[HSE06+D3] ZrSSe [P2_1/m]: minimum nearest-neighbour distance for Zr = 2.548 angstrom
[r²SCAN] monoclinic zirconium dioxide [P2_1/c]: minimum nearest-neighbour distance for Zr = 2.056 angstrom